layered hexagonal AlN [P63/mmc] was studied in GLLB-SC, where its hole mass (harmonic mean over directions) equals 0.491 m_e.
anti-Ruddlesden-Popper Ca₄P₂O was studied in revPBE, where its hole mass (harmonic mean over directions) equals 0.547 m_e.
half-Heusler TiNiSi was studied in RPBE, where its hole mass (harmonic mean over directions) equals 1.133 m_e.
Within PBEsol, NaMgAs [P4/nmm] (remark: doubtful) is found to have a hole mass (harmonic mean over directions) of 0.251 m_e.
In₂GaAlSb₂As₂ [Pmm2] ((2,2) superlattice) was studied in r2SCAN, where its hole mass (harmonic mean over directions) equals 0.072 m_e.
Within r2SCAN, SrSeS [Cmme] ((2,2) superlattice) is found to have a hole mass (harmonic mean over directions) of 0.843 m_e.
WMoSe₂S₂ [P6̄m2] ((4,4) superlattice) was studied in GFN1-xTB (tight binding), where its hole mass (harmonic mean over directions) equals 0.754 m_e, its shear modulus (Hill average) equals 31.36 GPa, its Young's modulus (Hill average) equals 78.96 GPa, its elastic constant C11 equals 165.7 GPa, its elastic constant C12 equals 31.72 GPa and its elastic constant C13 equals 12.18 GPa.
Within r2SCAN+D3(BJ), In₃GaTe₂S₂ [P3m1] is found to have a hole mass (harmonic mean over directions) of 0.386 m_e.
Li₂SrTaNbO₇ [P4/mmm] ((2,2) superlattice) was studied in LDA, where its hole mass (harmonic mean over directions) equals 1.709 m_e.
yttrium orthoscandate [P6₃/mmc] was studied in PBE (remark: doubtful), where its hole mass (harmonic mean over directions) equals 1.411 m_e.
ZnCdSeTe [Pmm2] ((3,3) superlattice) was studied in PBEsol, where its hole mass (harmonic mean over directions) equals 0.153 m_e.
Within PBEsol, KNbO3 [P4mm] (remark: doubtful) is found to have a hole mass (harmonic mean over directions) of 1.481 m_e.
Within PBEsol, Ge₂SnSiO₈ [P1] ((2,2) superlattice) is found to have a hole mass (harmonic mean over directions) of 3.718 m_e.
Within GLLB-SC, MgGeAs2 [I-42d] is found to have a hole mass (harmonic mean over directions) of 0.204 m_e.
GeSi₂C₃ [P6₃mc] was studied in SCAN, where its hole mass (harmonic mean over directions) equals 0.549 m_e.
Within PBE, Ga₂InN₃ [P3m1] (remark: doubtful: the gap is so narrow that the bands may be inverted) is found to have a hole mass (harmonic mean over directions) of 0.145 m_e.